- trigonal B1 Ga3 N3 P1 in P3m1, neutral Ga vacancy (site 1 of 3), 32-atom host supercell, chemical potentials taken from the elemental phases: PET-OMat-S (machine-learned potential) E_form 5.91 eV
- trigonal Cl6 Li1 Rb1 Te1 in P312, neutral Rb self-interstitial, 27-atom host supercell, chemical potentials taken from the elemental phases: SevenNet-l3i5 (machine-learned potential) E_form -2.78 eV
- monoclinic N2 Nb1 Ti1 in P2/m, neutral Nb vacancy (site 1 of 2), 24-atom host supercell, chemical potentials taken from the elemental phases: OFR2 (remark: doubtful: it includes the strain energy of another functional's geometry) E_form 1.35 eV
- monoclinic Al4 Cu4 Ta3 W1 in Cm, neutral Ta vacancy (next to 7 Al, 5 Cu and 4 Ta), 36-atom host supercell, chemical potentials taken from the elemental phases: hybrid DFT (HSE06) (remark: doubtful: it includes the strain energy of another functional's geometry) E_form 3.47 eV
- trigonal Ba1 K1 Sb1 in P31m, neutral K vacancy, 27-atom host supercell, chemical potentials taken from the elemental phases: DFT-PBEsol E_form 1.44 eV
- monoclinic Ca2 Ga1 Pt2 Sn3 in Cm, neutral Ga vacancy, 32-atom host supercell, chemical potentials taken from the elemental phases: r²SCAN+SOC (remark: doubtful: it includes the strain energy of another functional's geometry) E_form 1.05 eV
- Ni3AuO in Pm-3m, neutral Ni-on-Au antisite, 35-atom cell, from the pure elements: DFT (r2SCAN) E_form 0.68 eV
- tetragonal Ca1 Pd5 Si2 Y1 in P4/mmm, neutral Pd vacancy (12-fold site), 36-atom host supercell, chemical potentials taken from the elemental phases: DFT (r2SCAN) E_form 1.75 eV
- monoclinic O8 P2 Rb1 Ta1 in C2/m, neutral P vacancy, 36-atom host supercell, chemical potentials taken from the elemental phases: DFT-PBEsol (remark: doubtful) E_form 11.81 eV
- SrPd2Ga in R-3m, neutral Ga vacancy (site 1 of 2), 48-atom cell, from the pure elements: PET-OMAD-S (machine-learned potential) E_form 1.85 eV
- orthorhombic S5 Se1 Zn6 in C222, neutral O in an interstitial position, 24-atom host supercell, chemical potentials taken from the elemental phases: MS-B86bl (remark: doubtful: it includes the strain energy of another functional's geometry) E_form 0.45 eV
- InGa7Te3Se5 in P3m1, neutral Te-on-Se antisite (site 1 of 5), 48-atom cell, from the pure elements: rev-vdW-DF2 E_form 0.41 eV
- rhombohedral rubidium calcium chloride in R3c, neutral Rb vacancy, 30-atom host supercell, chemical potentials taken from the elemental phases: PET-OMat-S (machine-learned potential) E_form 4.31 eV
- Cd2HgSeTe2 in Cm, neutral Cd-on-Hg antisite, 36-atom cell, from the pure elements: DFT (r2SCAN) E_form -0.83 eV
- CdZnO2 in R3m, neutral Zn-on-Cd antisite (site 2 of 2), 32-atom cell, from the pure elements: hybrid DFT (HSE06) (remark: doubtful: it includes the strain energy of another functional's geometry) E_form -1.14 eV
- trigonal Pt3 S2 Se3 Te1 in P3m1, neutral Se self-interstitial, 36-atom host supercell, chemical potentials taken from the elemental phases: rVV10 E_form 2.43 eV